r²SCAN+U gives HoFeTeO6 [P-31c] an in-plane electron effective mass m*ab of 16 m_e.